Simulation summary

CHCHCHCHCH(a) → CHCHCHCHC(a) + H(a) on the Ru(0001) facet by r²SCAN+rVV10//rev-vdW-DF2 (remark: the same calculation in rev-vdW-DF2 missed its lab check) → forward barrier E_a,fwd, referenced to the adsorbed reactant 0.14 eV
amorphous multicomponent oxide with In, Ga and Zn cations in a mole ratio of 3:1:1, O atom (bonded to 3 In; 3.92 Å from the defect) at an O vacancy holding one H (charge +1; as H on metal; the missing O was bonded to 2 In and 1 Ga; nearest metals Ga at 1.6 Å, In at 2.2 Å, In at 2.6 Å, In at 3.2 Å and In at 3.6 Å) by r2SCAN (remark: not checked against measurements; a learned potential made the glass; without the cell's charged background, about 0.2 eV higher per unit of positive charge; with the core hole its sign may differ) → O 1s XPS binding energy shift (initial-state approximation) referenced to the mean of all O sites in the defect-free film -0.36 eV, ΔE_B(O 1s, initial state) with respect to the same site in the defect-free cell 0.16 eV
transition state for the gas-phase protolysis reaction SiH3N(CH3)2 + HCl → SiH3Cl + HN(CH3)2, reaction path with spin multiplicity 1 by ωB97X-D3(BJ) → length of the developing hydrogen–nitrogen bond 1.13 Å, Mayer's bond order for the nascent hydrogen-nitrogen bond 0.64
diffusion of the pair of substitutional S and a vacancy on Rh sites in bulk CsCl-type RhAl by RPBE (remark: not checked against measurements) → migration activation energy 3.08 eV